## YScNiCu in No. 38
r²SCAN results
quadrupole coupling size (Cu): 25.1 MHz
highest NQR line (Cu): 14.4 MHz

## HgMn(SCN)4 in No. 82
r²SCAN results
quadrupole coupling size (S): 32.4 MHz
highest NQR line (S): 17.6 MHz

## Ca2LaRh in Cmcm
r²SCAN results
quadrupole coupling size (La): 14.1 MHz
highest NQR line (La): 2.97 MHz
field gradient Vzz (Rh): -13.4 ×10²¹ V/m²
field gradient's asymmetry (Rh): 0.42

## AuZr2O2 in No. 139
r²SCAN results
quadrupole coupling size (O): 0.420 MHz
highest NQR line (O): 0.126 MHz